| Formula | Symmetry | Case | Functional | Remark | Result |
|---|---|---|---|---|---|
| monoclinic Sc2Ir3Rh3B4 | P2/m | Au_Rh (site 1 of 3), 1 in every 6 substituted | BEEF-vdW | doubtful: it includes the strain energy of another functional's geometry | energy of substitution 1.92 eV |
| Mg2Si | Fm-3m | (111) surface, 7.3 Å film | r²SCAN+rVV10 | - | electron affinity χ 2.52 eV |
| hexagonal BaZnGa | P-6m2 | - | optB88-vdW | - | D(E) averaged from about 0.4 eV below to about 0.4 eV above EF 0.840 states/eV per atom |
| Ni4ZnO5 | - | (001) film, about 7 Å thick ({110} on the underlying cubic axes) | TM | not the ground state | D(E) averaged from about 0.2 eV below to about 0.2 eV above EF 0.461 states/eV per atom; spin polarization near EF -18.06 %; max. atomic spin moment ms 1.416 μB |